DFT results

crystal, theory, compression modulus [GPa]
zinc-blende GeSi, DFT (LDA), 86